rev-vdW-DF2 gives the reaction NH3* → NH2* + H* on Ru(0001) precovered with 5.9 C2H5 per nm² (1.02 nm² cell) (remark: this method missed its lab check on clean surfaces' barriers) a forward barrier Ea,fwd, referenced to the adsorbed reactant of 1.19 eV, a reverse barrier referenced to the products adsorbed separately of 1.32 eV, a transition-state energy referenced to the vapor-phase reactant of 0.70 eV and an ETS(covered) − ETS(clean), both relative to the gas phase of 0.67 eV.